HSE06 hybrid DFT run on rhombohedral Au2Mg4Zn (R-3m) finished: near-Fermi-level density of states (DOS, window half-width ≈ 0.4 eV) = 0.274 states/eV per atom
r2SCAN meta-GGA run on orthorhombic CoFe3Mn (Imm2), (010) slab, 7.0 Å slab (remark: doubtful: it includes the strain energy of another functional's geometry) finished: surface energy = 1.77 J/m^2
HSE06 hybrid DFT run on BeCu2SiTe4 (I-42m), Pd substituting for Cu, 1 in 8 finished: theoretical largest gap near E_F = 0.487 eV, theoretical E_LUMO − E_HOMO = 0.000 eV
MACE-MPA-0 (machine-learned potential) run on orthorhombic MgS3Zn2 (Cmc21) finished: bulk elastic modulus = 65 GPa